Calculated properties

When Hf3Cu2Ge3 in No. 63 is calculated with r2SCAN, the CIE 1976 lightness is 76, the CIE a* is -1, the color parameter b* is 2 and the CIELAB chroma is 2.
When ZrPd2Zn2 in No. 12 is calculated with r2SCAN, the CIE 1976 lightness is 79, the CIE a* is 0.00, the color parameter b* is 6 and the CIELAB chroma is 6.
We ran r2SCAN on Rh5Ir4Pt in No. 123 and found that its CIE 1976 lightness is 91, its CIE a* is -1, its color parameter b* is 2 and its CIELAB chroma is 2.
When ScCoIrSi2 in No. 119 is calculated with r2SCAN, the CIE 1976 lightness is 72, the CIE a* is 10, the color parameter b* is -3 and the CIELAB chroma is 11.
We ran r2SCAN on Y2Cu2P3 in C2/m and found that its CIE 1976 lightness is 73, its CIE a* is -1, its color parameter b* is 4 and its CIELAB chroma is 4.
We ran r2SCAN on strontium-intercalated graphite (SrC6) and found that its CIE 1976 lightness is 84, its CIE a* is 1, its color parameter b* is 10 and its CIELAB chroma is 10.
We ran r2SCAN on Hf2GaAl in Amm2 and found that its CIE 1976 lightness is 74, its CIE a* is 0.00, its color parameter b* is 3 and its CIELAB chroma is 3.
We ran r2SCAN on FrPbSn in No. 129 and found that its CIE 1976 lightness is 67, its CIE a* is -4, its color parameter b* is -7 and its CIELAB chroma is 8.